formula & symmetry & functional & result \\
\hline
PbH$_{2}$ (lead dihydride) & P4$_{2}$/mnm, #136 & PBEsol & DOS within ~0.2 eV of E$_{F}$ 0.139 states/eV per atom \\
InB3N4 & P-43m & PBEsol & ν$_{H}$ 0.269; Vickers hardness H$_{V}$ from an empirical formula 22.88 GPa; speed of sound (longitudinal, polycrystalline) 9.526 km s⁻¹; transverse sound velocity v$_{t}$ of the polycrystalline aggregate 5.359 km s⁻¹; Debye temperature from elastic constants 887.7 K \\